{"compound": "YB₃C₃", "space_group": "R3m, No. 160", "method": "SevenNet-l3i5 (machine-learned potential)", "volume [Å^3/atom]": 9.7}
{"compound": "Ge3Si3N8", "space_group": "R3", "system": "neutral N vacancy (next to 2 Ge and 1 Si), 28-atom cell", "method": "DFT-PBEsol", "remark": "doubtful", "total magnetic moment per cell [μB]": 0.480, "maximum site-projected spin moment [μB]": 0.067}
{"compound": "HfZrSe6", "space_group": "Pm", "method": "PBE+D3(BJ)", "average spacing between adjacent layers [Å]": 9.258}
{"compound": "W2B", "space_group": "I4/mcm", "system": "(101) surface, 5.4 Å film", "method": "DFT (LDA)", "electronic density of states near the Fermi level (within about 0.2 eV) [states/eV per atom]": 0.738}
{"compound": "ordered In₀.₅GaAl₀.₅O₃", "space_group": "Cm, No. 8", "system": "neutral missing Ga atom (6-fold site), 30-atom cell", "method": "DFT-PBEsol", "total magnetic moment per cell [μB]": 3, "maximum site-projected spin moment [μB]": 0.534}
{"compound": "ordered Sn₀.₂₅Ge₀.₃₇₅Si₀.₃₇₅", "space_group": "P1, No. 1", "system": "Bi-on-Sn substitution (next to 3 Si and 1 Sn), 1 in 8", "method": "r2SCAN+rVV10", "calculated occupied-unoccupied gap [eV]": 0.000}
{"compound": "ordered BiSbS₁.₅Te₁.₅", "space_group": "Cm, No. 8", "system": "free-standing 2D crystal, 1 layer", "method": "PBE0@PBE", "calculated band-gap energy [eV]": 2.06}
{"compound": "strontium tin oxide (SrSnO₃)", "space_group": "Imma, No. 74", "method": "DFT-PBE", "ΔE_f [eV/atom]": -2.08}
{"compound": "B2 NiAl", "space_group": "Pm-3m", "method": "DFT (r2SCAN)", "electronic density of states near the Fermi level (within about 0.2 eV) [states/eV per atom]": 0.412, "mean Fermi velocity ⟨v_F⟩ [10⁵ m/s]": 7.100}
{"compound": "Tl2SnCl6", "space_group": "Fm-3m", "method": "WC", "ΔE_f [eV/atom]": -1.03}
{"compound": "TaWS2Se2", "space_group": "P3m1", "system": "neutral S vacancy (next to 3 W), 24-atom cell, from the pure elements", "method": "PET-OMAD-S (machine-learned potential)", "remark": "doubtful: it includes the strain energy of another functional's geometry", "formation energy E_f [eV]": 3.72}
{"compound": "(100)-oriented In₂Al₂S₅O surface", "space_group": "C2, No. 5", "system": "13.6 Å film", "method": "DFT-PBEsol", "E_surf [J m⁻²]": 0.54}